DFT results

Q: What does LDA give for BeHg$_2$ZnTe$_4$ (P$\bar{4}$m2) (remark: doubtful: it includes the strain energy of another functional's geometry)?
A: The formation energy is -0.21 eV/atom.